Computed values

Task: estimate the hybrid DFT (HSE06) result for HfNbSi<sub>2</sub>C<sub>4</sub> [P3m1] (under biaxial strain of -0.75% in the (0001) plane).
Answer: computed band gap 0.00 eV

Q: What does hybrid DFT (HSE06) give for MgNb<sub>2</sub>Si<sub>2</sub> [P4/mbm]?
A: The formation energy per atom is -0.51 eV atom⁻¹.